At the DFT-PBEsol level, B3 MgSe (110) (6.3-Å-thick slab) shows an electron affinity of 3.36 eV.
According to DFT-PBE, a Co dopant on a Pt site (Co$_{Pt}$) in B19 TiPt (sublattice concentration 1/16) has a density of states within about 0.4 eV of the Fermi level of 1.042 states/eV per atom.